formula	symmetry	case	theory	principal ¹³C hyperfine value (smallest in size) [MHz]	principal ¹³C hyperfine value (middle in size) [MHz]	principal ¹³C hyperfine value (largest in size) [MHz]	core-polarization part of the isotropic ¹³C hyperfine coupling [MHz]
3C-SiC	F-43m	B on C's site, 3C polytype, charge 0, spin 1/2, about C1 symmetry, nucleus: C with 4 Si at 1.88 to 1.91 Å, 3.04 Å from the atom with the most spin	DFT-HSE06	5.39	5.55	23.1	-6.46